orthorhombic Sc3RhGaAl2Sn2(010) surface [Amm2], 17.9 Å slab by DFT-HSE06 → density of states within about 0.2 eV of the Fermi level 0.277 states/eV per atom
rhombohedral CdZn3SeTe3 [R3m], Bi atom occupying a Te lattice site (site 3 of 3), 1-in-12 replacement by DFT-HSE06 (remark: doubtful: a missing or small moment may come from starting with too little spin, or none) → theoretical widest gap near the Fermi level 1.080 eV, theoretical gap between filled and empty levels 0.000 eV, net spin moment of the cell 0.000 μB, largest spin moment on one atom 0.000 μB